Simulation summary

- the reaction Al(C2H5)2* + TiI4* → Al(C2H5)2I* + TiI3* on Al-terminated Al3Ti(110): harmonic transition-state theory on RPBE//rev-vdW-DF2 (remark: the saddle is only one stage's, and another may be higher; DFT didn't follow the whole path) log10 k_fwd (s⁻¹ per site, unit coverages) at 200 °C 7.4, log10 k_fwd (s⁻¹ per site, unit coverages) at 300 °C 8.2, log10 k_fwd (s⁻¹ per site, unit coverages) at 400 °C 8.7, 300 °C reverse rate constant per site at unit coverages, log10(k/s⁻¹) 8.3